First-principles data

- ZrBr2* → ZrBr* + Br* step on Al-terminated D0₂₃-ZrAl3(110): optB88-vdW//rev-vdW-DF2 (remark: this method puts whole depositions too far uphill) energy of reaction with all species adsorbed separately 0.09 eV
- the reaction Hf(NH)F2* → HfF2* + NH* on Hf/N-terminated HfN(100): rev-vdW-DF2 (remark: this method puts whole depositions too far uphill) energy of reaction with all species adsorbed separately 1.44 eV